| compound | symmetry | theory | remark | result |
|---|---|---|---|---|
| Rb3Mg2SnCl9 | P-3m1 | r²SCAN+rVV10 | - | nearest-neighbour Mg–Cl distance 2.47 Å; nearest-neighbour Sn–Cl distance 2.75 Å; nearest-neighbour Rb–Cl distance 3.59 Å |
| NbZn3Ga3 | No. 166 | r2SCAN | - | wavelength of the dip in reflectivity 670 nm; dip reflectivity R_dip 37 % |
| V3Ru4Zn | No. 47 | r2SCAN | - | enthalpy of formation -0.33 eV/atom |
| Ca3Zn8Al3 | No. 71 | r2SCAN | metallic, and in good metals electrons carry most of the heat | B/G 1.65; longitudinal elastic wave velocity (v_l) 5.03 km s⁻¹; shear wave velocity 2.91 km s⁻¹; average sound velocity 3.23 km s⁻¹; Debye temperature 364 K; minimum lattice thermal conductivity κ_min 0.86 W/(m·K) |
| RaGdAuSe3 | No. 63 | r²SCAN+rVV10 | - | Ra-site V_zz -4.28 ×10²¹ V/m²; asymmetry parameter of the electric field gradient at Ra 0.98; Gd-site V_zz 5.53 ×10²¹ V/m²; asymmetry parameter of the electric field gradient at Gd 0.55; Gd quadrupolar coupling constant C_Q (absolute value) 170 MHz; frequency of the uppermost Gd NQR line 89.1 MHz |
| t-Te | - | r²SCAN+rVV10 | - | mean Bader basin volume V_Bader of Te 34.2 Å^3 |
| HfPtCuGa | No. 216 | r2SCAN | - | imaginary part of the interband dielectric function at 0.5 eV 0.05; imaginary part of the interband dielectric function at 0.75 eV 0.06; imaginary part of the interband dielectric function at 1 eV 3.7; imaginary part of the interband dielectric function at 1.25 eV 33; imaginary part of the interband dielectric function at 1.5 eV 40; imaginary part of the interband dielectric function at 2 eV 23 |
| Pt2Au | No. 139 | r2SCAN | - | DOS at E_F with SOC 1.00 per eV per atom |
| C12H18N2O4 | P21 | r²SCAN+rVV10 | - | enthalpy of formation -0.25 eV/atom |
| C20H38N2O8 | No. 2 | r²SCAN+rVV10 | - | C24 -1.7 GPa; C25 1.4 GPa; C26 3.1 GPa; C34 0.1 GPa; C35 -2.2 GPa; C36 -0.1 GPa |
| LaPdZn3 | No. 63 | r2SCAN | - | La-site V_zz 5.21 ×10²¹ V/m²; asymmetry parameter of the electric field gradient at La 0.51; La quadrupolar coupling constant C_Q (absolute value) 26.0 MHz; frequency of the uppermost La NQR line 5.41 MHz; Pd-site V_zz 13.4 ×10²¹ V/m²; asymmetry parameter of the electric field gradient at Pd 0.30 |
| Sc3MoN4 | No. 13 | r2SCAN | - | ρ 5.46 g/cm^3 |
| Tl2CuSbS4 | No. 82 | r²SCAN+rVV10 | - | energy separation ΔE to the next valence band 0.77 eV |
| Sr2Pd4PtSn3 | No. 115 | HSE06 | - | calculated E_g 0.00 eV |
| Y6C3TeS2 | C2/m | r2SCAN | - | total solar absorptance of an opaque surface 67 %; T_lum (film thickness 10 nm) 45 %; hyperbolic bandwidth 0.00 eV; average interband contribution to Im(ε) in the 800–2500 nm range 6.0 |
| LaNi3Al9 | No. 155 | r2SCAN | - | color coordinate L* 79; CIELAB red-green coordinate a* -2; CIE 1976 b* coordinate -1; CIE 1976 a,b chroma 2 |